ScAg₂BiS₄ (space group No. 10) by PBE0 => onset of strong absorption (10 per μm) 3.378 eV, reflectance at 589 nm 27.58 %, refractive index at 589 nm 3.212, extinction coefficient at 589 nm 0.000, refractive index at 193 nm 1.684, extinction coefficient at 193 nm 2.604
Ba₃GeTe₄ (space group No. 123) by hybrid DFT (HSE06) => onset of strong absorption (10 per μm) 1.739 eV, reflectance at 589 nm 43.76 %, refractive index at 589 nm 3.686, extinction coefficient at 589 nm 2.064, refractive index at 193 nm 1.938
YScCO (space group No. 186), with the lattice vectors of YAlCO by DFT (r2SCAN) => onset of strong absorption (10 per μm) 2.178 eV, reflectance at 589 nm 31.44 %, refractive index at 589 nm 3.509, extinction coefficient at 589 nm 0.377, refractive index at 193 nm 2.033, extinction coefficient at 193 nm 1.028
Mg₂As₂O₇ (space group No. 12), with the lattice vectors of Mg₂Ta₂O₇ by hybrid DFT (HSE06) => onset of strong absorption (10 per μm) 5.615 eV, reflectance at 589 nm 6.881 %, refractive index at 589 nm 1.711, extinction coefficient at 589 nm 0.000, refractive index at 193 nm 1.955, extinction coefficient at 193 nm 0.309
Zn₃InAlSe₆ (space group No. 146), ε_biax = +1.5% in the (0001) plane by hybrid DFT (HSE06) => onset of strong absorption (10 per μm) 3.697 eV, reflectance at 589 nm 19.10 %, refractive index at 589 nm 2.553, extinction coefficient at 589 nm 0.001, refractive index at 193 nm 2.360, extinction coefficient at 193 nm 1.604
ordered In₂SSe₁.₅Te₀.₅ (space group No. 6) by mTASK => onset of strong absorption (10 per μm) 2.687 eV, reflectance at 589 nm 24.58 %, refractive index at 589 nm 2.954, extinction coefficient at 589 nm 0.184, refractive index at 193 nm 2.081, extinction coefficient at 193 nm 1.597
InGa₆P₄Sb₃ (space group No. 8), uniaxial strain ε = +0.5% along [010] by hybrid DFT (HSE06) => onset of strong absorption (10 per μm) 2.290 eV, reflectance at 589 nm 35.42 %, refractive index at 589 nm 3.912, extinction coefficient at 589 nm 0.323, refractive index at 193 nm 1.365, extinction coefficient at 193 nm 2.829
BeCu2GeS4 (space group C2) by DFT-PBEsol (remark: doubtful: it relaxed to a cell whose proportions differ from the given one's by over 8%) => onset of strong absorption (10 per μm) 1.717 eV, reflectance at 589 nm 31.48 %, refractive index at 589 nm 3.006, extinction coefficient at 589 nm 1.224, refractive index at 193 nm 2.508, extinction coefficient at 193 nm 1.679
Föppl-structure LiO by DFT-PBEsol => onset of strong absorption (10 per μm) 4.149 eV, reflectance at 589 nm 10.95 %, refractive index at 589 nm 1.988, extinction coefficient at 589 nm 0.032, refractive index at 193 nm 1.830, extinction coefficient at 193 nm 0.016
AlBiO3 (space group C2/m), -2% biaxial strain in the (001) plane by DFT-PBEsol => onset of strong absorption (10 per μm) 3.136 eV, reflectance at 589 nm 20.72 %, refractive index at 589 nm 2.671, extinction coefficient at 589 nm 0.000, refractive index at 193 nm 2.013, extinction coefficient at 193 nm 1.419
InAl3As3P (space group Amm2), +4.5% shear strain between [100] and [001] by revTPSS => onset of strong absorption (10 per μm) 2.506 eV, reflectance at 589 nm 33.37 %, refractive index at 589 nm 3.723, extinction coefficient at 589 nm 0.204, refractive index at 193 nm 1.239, extinction coefficient at 193 nm 2.627
Fr₃KBrCl₃ (space group No. 38) by DD-r2SCANH => onset of strong absorption (10 per μm) 8.044 eV, reflectance at 589 nm 4.403 %, refractive index at 589 nm 1.531, extinction coefficient at 589 nm 0.000, refractive index at 193 nm 1.685, extinction coefficient at 193 nm 0.000
Ag2CaSiS4 (space group Pmn21) by DFT (r2SCAN) => onset of strong absorption (10 per μm) 3.498 eV, reflectance at 589 nm 18.37 %, refractive index at 589 nm 2.500, extinction coefficient at 589 nm 0.000, refractive index at 193 nm 2.085, extinction coefficient at 193 nm 1.384
SrLa2PbO6 (space group R-3) by DFT (r2SCAN) => onset of strong absorption (10 per μm) 3.579 eV, reflectance at 589 nm 13.57 %, refractive index at 589 nm 2.167, extinction coefficient at 589 nm 0.000, refractive index at 193 nm 2.385, extinction coefficient at 193 nm 1.571
ordered Hf₂Zr₀.₅Ti₀.₅N₂O₃ (space group No. 8) by M06-2X => onset of strong absorption (10 per μm) 6.763 eV, reflectance at 589 nm 11.43 %, refractive index at 589 nm 2.022, extinction coefficient at 589 nm 0.000, refractive index at 193 nm 2.504, extinction coefficient at 193 nm 0.000
PdGeTe3 (space group C2/m) by SCAN => onset of strong absorption (10 per μm) 1.303 eV, reflectance at 589 nm 48.13 %, refractive index at 589 nm 3.635, extinction coefficient at 589 nm 2.559, refractive index at 193 nm 1.531, extinction coefficient at 193 nm 1.999